Calculated properties

| crystal | symmetry | method | volume [Å³/atom] |
|---|---|---|---|
| Zr2NiPtGe2 | #115 | DFT-PBEsol | 18 |